Computed values

cubic Y4AuGa12 (space group Im-3m); r2SCAN meta-GGA; elastic constant (C11): 144 GPa; elastic constant (C12): 53.8 GPa; elastic constant (C44): 55.2 GPa
Ti2Nb2Ir (space group I4/mmm); r2SCAN meta-GGA; formation energy: -0.43 eV per atom
monoclinic Ti2VTe4 (space group Cm); r2SCAN meta-GGA; elastic constant (C46): 6.3 GPa
orthorhombic La3PdGa10 (space group Pmmm); r2SCAN meta-GGA; interband ε2 (3 eV): 17; interband ε2 (5 eV): 8.2
cubic LaYAuZn (space group F-43m); r2SCAN meta-GGA; formation energy: -0.58 eV per atom
monoclinic YVSbO6 (space group Cc); r2SCAN+U; volume: 12.4 Å³ per atom
Nb14MoIn (space group P4/mmm); r2SCAN meta-GGA; plasma frequency: 4.84 eV; rms Fermi velocity: 3.62 ×10⁵ m/s; resistivity times mean free path: 8.57 ×10⁻¹⁶ Ω m²; lowest plasma frequency: 4.81 eV; highest plasma frequency: 4.90 eV; resistivity times mean free path along best axis: 8.06 ×10⁻¹⁶ Ω m²
Pd5PtSn2 (space group Pbam); r2SCAN meta-GGA; volume: 16.1 Å³ per atom